DFT results

hexagonal BeO(10-10) grown on tetragonal TlSe(110)
functional: r²SCAN+rVV10 with HSE06 band edges
ΔEv (film relative to the substrate): -4.15 eV
ΔEc (film relative to the substrate): 4.92 eV

face-centered cubic Pt(111) deposited on rhombohedral NaBiO3(0001)
functional: r²SCAN+rVV10
shortest interfacial contact distance: 2.04 Å
interface dipole Δ: 1.98 eV

cubic NaF(100) deposited on cubic CaO(100)
functional: r²SCAN+rVV10
work of separation: 0.286 J m-2
shortest interfacial contact distance: 2.65 Å
interface dipole Δ: -0.398 eV

tetragonal Ca4As2O(001) deposited on tetragonal Ca4Sb2O(001)
functional: r²SCAN+rVV10
work of separation: 1.31 J m-2
shortest interfacial contact distance: 3.01 Å
interface dipole Δ: -0.608 eV

monoclinic Al5Ni3Ta3Hf (Cm, no. 8)
functional: r2SCAN
remark: the magnetic order is undecided
magnetic moment per atom: 0.00 Bohr magnetons per atom

hexagonal WTaTiGeC2 (P63mc, no. 186)
functional: r2SCAN
density ρ: 11.28 g/cm3
E_hull (compound itself excluded from the hull): 114 meV per atom
cohesive energy: 7.11 eV per atom
D(EF): 0.54 per eV per atom

orthorhombic Zr2Se(100)/cubic Xe(111)
functional: r²SCAN+rVV10 with HSE06 band edges
remark: this method failed a lab check: a barrier's change between two metals on one substrate
electron barrier height: 2.50 eV
hole barrier height: 4.47 eV

α-CaF2(111) grown on cubic CdF2(111)
functional: r²SCAN+rVV10 with HSE06 band edges
ΔEv (film relative to the substrate): -0.465 eV
ΔEc (film relative to the substrate): 3.80 eV
expt.: the interface of CaF2 with CdF2: conduction band offset = 2.9 eV (CaF2's edge is the higher, film, on Si(111), XPS)

cubic ZnS(110) grown on monoclinic ZnSiO3(100)
functional: r²SCAN+rVV10 with HSE06 band edges
ΔEv (film relative to the substrate): 2.05 eV
ΔEc (film relative to the substrate): -0.0970 eV

bct In(110) deposited on monoclinic Al2Ge2O7(110)
functional: r²SCAN+rVV10
shortest interfacial contact distance: 2.14 Å
interface dipole Δ: -0.580 eV

cubic KBr(100) deposited on rhombohedral Ba2NF(10-14)
functional: r²SCAN+rVV10
work of separation: 0.247 J m-2
shortest interfacial contact distance: 3.43 Å
interface dipole Δ: -0.370 eV

ZnIn2SnO6 (Ibca)
functional: HSE06
theoretical minimum direct energy gap: 2.64 eV
theoretical band gap with SOC: 2.64 eV

cubic CaS(100) deposited on cubic Ge(100)
functional: r²SCAN+rVV10
work of separation: 0.948 J m-2
shortest interfacial contact distance: 2.51 Å
interface dipole Δ: -1.85 eV

orthorhombic V8Ta3TiB8C4 (Cmmm, no. 65)
functional: PBEsol
modulus of rigidity: 197 GPa
E-modulus: 485 GPa

interface of In0.125Ga0.875N with Al0.25Ga0.75N on a (10−10) GaN substrate
functional: HSE06 + SOC
ΔEc (second layer relative to the first layer): 0.544 eV
theoretical band gap Eg of the first layer: 2.77 eV
theoretical band gap Eg of the second layer: 3.62 eV

Rh(111)–ML Sb2Te3 interface
functional: r²SCAN+rVV10
unrelaxed separation energy per unit area: 2.00 J m-2
out-of-plane spacing between the 2D layer and the electrode: 2.21 Å
work function Φ of the contact: 5.13 eV
vacuum level (VL) shift due to the added sheet: -0.642 eV

hexagonal close-packed Os(10-10) deposited on inverse perovskite Ti3InN(100)
functional: r²SCAN+rVV10
work of separation: 5.26 J m-2
shortest interfacial contact distance: 2.36 Å
ΔΦ (film relative to the substrate): 1.50 eV

rhombohedral MnTiO3(0001) grown on high-temperature hexagonal BaAl2O4(0001)
functional: r²SCAN+rVV10 with HSE06 band edges
ΔEv (film relative to the substrate): 1.49 eV
ΔEc (film relative to the substrate): -0.791 eV

Hg0.6875Zn0.3125Te/Zn0.125Cd0.125Mg0.75S0.125Te0.875 on CdTe(110)
functional: HSE06 + SOC
ΔEc (second layer relative to the first layer): 1.22 eV
ΔEv (first layer relative to the second layer): 0.773 eV
theoretical band gap Eg of the first layer: 0.124 eV
theoretical band gap Eg of the second layer: 2.12 eV

cubic Li2S(110) grown on cubic CdS(110)
functional: r²SCAN+rVV10 with HSE06 band edges
ΔEv (film relative to the substrate): -0.490 eV
ΔEc (film relative to the substrate): 1.72 eV

monoclinic Ti4GeSi3 (P21/m, no. 11)
functional: r2SCAN
modulus of rigidity: 99 GPa
E-modulus: 243 GPa

face-centered cubic Au(111) deposited on cubic La2Hf2O7(110)
functional: r²SCAN+rVV10
shortest interfacial contact distance: 2.21 Å
interface dipole Δ: 1.39 eV

cubic LaS(100) deposited on cubic ZnSe(110)
functional: r²SCAN+rVV10
shortest interfacial contact distance: 2.96 Å
interface dipole Δ: -2.51 eV

P4/nmm PbClF(001) on I-42m Cu2CdGeSe4(001)
functional: r²SCAN+rVV10 with HSE06 band edges
ΔEv (film relative to the substrate): -2.69 eV
ΔEc (film relative to the substrate): 0.771 eV

Fm-3m LiCl(100) on P-43m Cu3NbSe4(100)
functional: r²SCAN+rVV10
shortest interfacial contact distance: 2.21 Å

orthorhombic PdSi(011) deposited on cubic ZnS(100)
functional: r²SCAN+rVV10
remark: this method failed a lab check: work of separation
work of separation: 1.06 J m-2

cubic AlFe (Pm-3m, no. 221), no spin
functional: r2SCAN
density ρ: 5.99 g/cm3
cohesive energy: 4.20 eV per atom
D(EF): 1.362 per eV per atom
expt.: AlFe (Pm-3m): density = 5.56 g/cm³

Mn5Si3-type Y5Si3(0001) deposited on trigonal La2O2S(0001)
functional: r²SCAN+rVV10
remark: this method failed a lab check: work of separation
work of separation: 1.32 J m-2

Lu on InP(001)
functional: r2SCAN
interface energy per unit area: -2.76 J m-2

CdTe/MgTe on CdTe(001)
functional: HSE06 + SOC
ΔEc (second layer relative to the first layer): 1.01 eV
ΔEv (first layer relative to the second layer): 0.661 eV
theoretical band gap Eg of the first layer: 1.27 eV
theoretical band gap Eg of the second layer: 2.93 eV

cubic CdS(110) grown on tetragonal InGaP2(100) [zincblende (110)]
functional: r²SCAN+rVV10 with HSE06 band edges
ΔEv (film relative to the substrate): -1.02 eV
ΔEc (film relative to the substrate): -0.694 eV

hexagonal ZnO(11-20) deposited on stannite-type Ag2ZnSnS4(001)
functional: r²SCAN+rVV10
work of separation: 0.990 J m-2
shortest interfacial contact distance: 2.21 Å
interface dipole Δ: 0.731 eV